Q: What does optB88-vdW//rev-vdW-DF2 give for Zr(C2H5)F3(ads) → ZrF3(ads) + C2H5(ads) on Al-terminated ZrAl3-type ZrAl3(110) (remark: this method puts whole depositions too far uphill)?
A: The reaction energy (each species adsorbed separately) is 0.52 eV.

Q: What does optB88-vdW//rev-vdW-DF2 give for the elementary step *BOC(CH3)(CHC(CH3)(O)) → *acac + *B over Rh(100) (acac: acetylacetonate) (remark: not checked against measurements)?
A: The reaction energy (each species adsorbed separately) is 0.25 eV.

Q: What does r²SCAN+rVV10//rev-vdW-DF2 give for Si2H6* → 2 SiH3* on Si-terminated NiSi2(111) with 1.7 PF3/nm² preadsorbed (surface cell area 1.15 nm²) (remark: not checked against measurements; an adsorbed state may be short-lived)?
A: The reaction energy (each species adsorbed separately) is -1.31 eV.

Q: What does rev-vdW-DF2 give for the reaction HCOOH* → HCO* + OH* on Ru(0001) precovered with 2.9 CH2CHCH2 per nm² (1.02 nm² cell) (remark: not checked against measurements; an adsorbed state may be short-lived)?
A: The reaction energy (each species adsorbed separately) is -0.58 eV.

Q: What does optB88-vdW//rev-vdW-DF2 give for the elementary step CH2CC* + * → CHCC* + H* on NiAl(100) with Al termination (remark: not checked against measurements)?
A: The reaction energy (each species adsorbed separately) is -0.16 eV.

Task: estimate the HSE06-D3(BJ)//r²SCAN+rVV10 result for the etch step (*CH2)SiF(CH3)2 + HF(g) + NH3(g) → *CH3 + NH3(g) + SiF2(CH3)2(g) (HF breaking the last Si-C back bond, with NH3 as the proton's relay) on α-cristobalite SiO2(101) surface with 4.9 single silanols/nm² (1.63 nm² surface cell) (remark: not checked against measurements).
Answer: reaction energy (from the separated reactants to the separated products) -1.00 eV, reaction energy (from the separated reactants to the adsorbed products, before desorption) -2.11 eV and desorption energy of both gaseous products 1.11 eV

Task: estimate the RPBE//rev-vdW-DF2 result for the reaction Al(Cp)* → Al* + (Cp)* on Al/Ru-terminated RuAl(110) (remark: this method puts whole depositions too far uphill; an adsorbate's ring lies on the surface, and has nearly left its metal).
Answer: reaction energy (each species adsorbed separately) -0.36 eV

Task: estimate the optB88-vdW//rev-vdW-DF2 result for the formation of Co(CH3C(O)CHC(CH2)O)(acac)2* + H* from Co(acac)3* on Co(0001) (acac: acetylacetonate) (remark: this method puts whole depositions too far uphill).
Answer: reaction energy (each species adsorbed separately) -0.18 eV

Task: estimate the rev-vdW-DF2 result for the reaction N2O* → NO* + N* on Ir(111) precovered with 1.9 hfac per nm² (1.61 nm² cell, hfac: hexafluoroacetylacetonate) (remark: not checked against measurements).
Answer: reaction energy (each species adsorbed separately) -1.26 eV

Q: What does HSE06-D3(BJ)//r²SCAN+rVV10 give for the reaction Ga(C2H5)3(g) + NH2* → NH(Ga(C2H5)2)* + C2H6(g) (exchange with a surface group; the two bonds swap partners) at a surface In atom on otherwise H-covered InN(0001) (H on three top atoms in four, a neighbouring In bears H, 1.30 nm² cell) (remark: not checked against measurements; the surface rearranged as it relaxed)?
A: The reaction energy (from the separated reactants to the separated products) is -1.15 eV, the reaction energy (from the separated reactants to the adsorbed products, before desorption) is -1.68 eV and the desorption energy of the gaseous product is 0.53 eV.

Q: What does rev-vdW-DF2//r²SCAN+rVV10 give for the reaction O-H* + TiCl4 → O-TiCl3* + HCl (first ligand exchange) on hydroxylated anatase TiO2(001) with 4.7 terminal OH/nm² (1.28 nm² surface cell) (remark: not checked against measurements)?
A: The reaction energy (from the separated reactants to the separated products, at the best site found) is -0.30 eV.

Q: What does rev-vdW-DF2 give for SiHCl3(ads) → SiHCl2(ads) + Cl(ads) on Si-terminated PtSi(011), axes b < a < c, at an F precoverage of 5.1 nm⁻² (surface cell area 1.58 nm²) (remark: not checked against measurements; the surface itself rearranges; the layer rearranges into a higher form than its reference, and a lower one may exist)?
A: The reaction energy (each species adsorbed separately) is 0.16 eV.

Q: What does optB88-vdW//rev-vdW-DF2 give for the H2* + Cl* → HCl* + H* step on the Si/Ti-terminated (0001) facet of Ti5Si3 (remark: not checked against measurements; the program warned about an electronic state)?
A: The reaction energy (each species adsorbed separately) is 1.40 eV.

Task: estimate the HSE06-D3(BJ)//r²SCAN+rVV10 with a CCSD(T) cluster correction result for the reaction GeH3* + H* → GeH2* + H2(g) (elimination from an adsorbed fragment; the group's H leaves with the other site's H) at two bonded surface atoms (Ge-GeH3 and Ge-H) on Ge(110) surface with its remaining dangling bonds terminated by H (1.36 nm² surface cell) (remark: not checked against measurements; other bonds change too).
Answer: reaction energy (to the separated products) 1.94 eV, reaction energy (to the adsorbed products, before desorption) 1.88 eV and desorption energy of the gaseous product 0.06 eV

Q: What does rev-vdW-DF2 give for Al(CH3)Cl2(ads) → Al(CH3)Cl(ads) + Cl(ads) on Al/Cu-terminated θ-CuAl2(101) (remark: this method puts whole depositions too far uphill)?
A: The reaction energy (each species adsorbed separately) is 0.05 eV.

Q: What does RPBE//rev-vdW-DF2 give for the reaction Si2Cl6* → 2 SiCl3* on Si-terminated NbSi2(10-12) precovered with 3.9 Si per nm² (surface cell area 1.53 nm²) (remark: not checked against measurements; the surface itself rearranges; the search may have missed a lower arrangement of the layer)?
A: The reaction energy (each species adsorbed separately) is -1.89 eV.

Task: estimate the r²SCAN+rVV10//rev-vdW-DF2 result for the reaction Ta(CH3O)(NH3)* → Ta(CH3O)(NH2)* + H* on N-terminated ε-TaN(10-11) (remark: this method puts whole depositions too far uphill).
Answer: reaction energy (each species adsorbed separately) -1.64 eV

Task: estimate the RPBE//rev-vdW-DF2 result for the reaction HCHO* → CH2* + O* on Mo(110) precovered with 6.2 I per nm² (1.12 nm² cell) (remark: not checked against measurements).
Answer: reaction energy (each species adsorbed separately) -1.73 eV

Q: What does rev-vdW-DF2 on r²SCAN+rVV10 geometries give for the reaction B-O + CH3OH → B-OCH3 + H-O of one molecule with one B-O bond in borophosphosilicate glass (BPSG) with 3 B and 2 P atoms per 14 Si atoms (Si28B6P4O75 cell) (at a single typical bond 1.36 Å long, where the attacked boron has 3 B–O bonds and the leaving oxygen has 1 O–B and 1 O–Si bonds 139° apart) (remark: the same calculation in r2SCAN+rVV10 missed its lab check on reaction energies; the glass is a bond-switching model)?
A: The reaction energy (from the free gas and the empty glass, negative if favourable) is -0.06 eV.

Task: estimate the rev-vdW-DF2 result for the reaction ZrCpCl3* + SiI3* → ZrCpCl2* + SiClI3* on Si-terminated ZrSi2(021) (axes c < a < b) (remark: this method puts whole depositions too far uphill).
Answer: reaction energy (each species adsorbed separately) 0.55 eV

Task: estimate the RPBE//rev-vdW-DF2 result for the reaction HfH(cyclo[CCHCHCHCH])Cp(NH)Cl* → HfHCp(NH)Cl* + cyclo[CCHCHCHCH]* on Hf/N-terminated HfN(100) (remark: this method puts whole depositions too far uphill).
Answer: reaction energy (each species adsorbed separately) 0.57 eV

Task: estimate the rev-vdW-DF2 on r²SCAN+rVV10 geometries result for the reaction Si-O + HF → Si-F + H-O of one molecule with one Si-O bond in amorphous La2Si2O7 (at one 1.64 Å bond picked for a low product, with the attacked Si bonded to 4 O, and the leaving O to 1 Si and 2 La at angles of 96° and 108° to the bond) (remark: the same calculation in r2SCAN+rVV10 missed its lab check on reaction energies; a learned potential made the glass; other bonds change too; the search is unsure in glasses with a metal).
Answer: reaction energy (from the free gas and the empty glass, negative if favourable) -1.18 eV

Q: What does r²SCAN on r²SCAN+rVV10 geometries give for the reaction Ga-O + HBr → Ga-Br + H-O of one molecule with one Ga-O bond in amorphous Ga2O3 network (attack at the Ga of one GaO6 unit, 2.01 Å bond taken as typical, leaving O shared by 3 Ga at 107° and 131° to this bond) (remark: the same calculation in r2SCAN+rVV10 missed its lab check on reaction energies; a learned potential made the glass; other bonds change too; the search is unsure in glasses with a metal; the molecule falls apart with no barrier)?
A: The reaction energy (from the free gas and the empty glass, negative if favourable) is 1.50 eV.

Q: What does rev-vdW-DF2 give for the reaction HfCl4* + SiH3* → HfCl3* + SiH3Cl* on Si-terminated HfSi(210) (axes b < c < a) (remark: this method puts whole depositions too far uphill)?
A: The reaction energy (each species adsorbed separately) is 0.50 eV.